| Compound | Symmetry | System | Method | Remark | Result |
|---|---|---|---|---|---|
| Ag2NiAu | P4/mmm | - | r2SCAN | doubtful: the average over energy may be far from the value at the Fermi level itself, and can even change the other way | mean density of states in a window of roughly ±0.2 eV centred on E_F 0.598 states/eV per atom |
| YbAg2P2 | P-3m1, #164 | - | PBEsol | - | ρ 8.009 g/cm³; mean nearest-neighbor separation 2.565 Å; lattice constant a 4.092 Å; c-axis length 6.445 Å; average distance from the Ag site to its 4 nearest neighbors 2.531 Å |
| C4H9PO4S | Pc, #7 | uniaxial strain ε = +2% along [001] | HSE06+D3(BJ) | - | calculated E_g (direct) 5.438 eV; hole effective mass (harmonic mean over directions) 1.788 mₑ |
| Zr2InN | P63/mmc | -0.5% uniaxial strain along [0001] | HSE06 | - | calculated band-gap energy 0.00 eV |